First-principles data

Compound	Symmetry	Functional	Average Sn-site bond length (first coordination sphere) [Å]
Ru7Sn3	C2/m	DFT (r2SCAN)	2.878
CoAl2Sn2	C2/m	DFT (r2SCAN)	2.977
Sn6Al2PN	C2/m	DFT (r2SCAN)	2.552